DFT results

* Zn₂WMoN₄ (P-6m2): SevenNet-0 (machine-learned potential) (remark: without LO-TO splitting) highest Γ-point phonon frequency 841 cm^-1
* CdLa₂MnO₆ (R-3): rVV10 (remark: without LO-TO splitting) highest Γ-point phonon frequency 635 cm^-1
* Ti₂V₂C₃N (R-3m): HSE (remark: without LO-TO splitting) highest Γ-point phonon frequency 750 cm^-1
* CoNiAs (P4/nmm): MACE-MPA-0 (machine-learned potential) (remark: without LO-TO splitting) highest Γ-point phonon frequency 305 cm^-1
* AuCuO (Cmcm): GGA-PBEsol (remark: without LO-TO splitting) highest Γ-point phonon frequency 636 cm^-1
* Ti₂NiSi₂ (P4/mbm): HSE (remark: without LO-TO splitting) highest Γ-point phonon frequency 488 cm^-1
* Cd3Zn4S3Te4 (R3m): Stillinger-Weber (force field) (remark: without LO-TO splitting) highest Γ-point phonon frequency 425 cm^-1
* Fe6PtPdAg2 (P4mm): MACE-MPA-0 (machine-learned potential) (remark: without LO-TO splitting) highest Γ-point phonon frequency 209 cm^-1
* Sc₄AgNi₂Mg (R-3m): GGA-PBEsol (remark: without LO-TO splitting) highest Γ-point phonon frequency 310 cm^-1
* RbPaF₆ (Cmme): rVV10 (remark: without LO-TO splitting) highest Γ-point phonon frequency 540 cm^-1
* Pb₂AlNbO₆ (Fm-3m): PET-OMat-S (machine-learned potential) (remark: without LO-TO splitting) highest Γ-point phonon frequency 781 cm^-1
* Cr2GeN (P63/mmc): MACE-MPA-0 (machine-learned potential) (remark: without LO-TO splitting) highest Γ-point phonon frequency 398 cm^-1
* Li₅AgSe₄ (C2/m): SevenNet-l3i5 (machine-learned potential) (remark: without LO-TO splitting) highest Γ-point phonon frequency 404 cm^-1
* LiBi4Sb3O14 (C2/c): GGA-PBEsol (remark: without LO-TO splitting) highest Γ-point phonon frequency 728 cm^-1
* C16H12N2O8PtS4 (P-1), at 4 GPa: rVV10 (remark: doubtful: the cell isn't fully relaxed; without LO-TO splitting) highest Γ-point phonon frequency 3186 cm^-1
* Sc4Pt3Zn (P4/mmm): MACE-MPA-0 (machine-learned potential) (remark: without LO-TO splitting) highest Γ-point phonon frequency 237 cm^-1